DFT results

Formula & Symmetry & System & Functional & N(E) within ~0.4 eV of EF [states/eV per atom] \\
\hline
Pt5Cu3 & R-3m & Pd substituting for Pt (site 2 of 3), 5% Pd & r2SCAN & 0.689 \\